DFT results

1. tetragonal HfCo$_2$B$_2$ (I4/mmm): r²SCAN magnetization M 0.00 μ_B/atom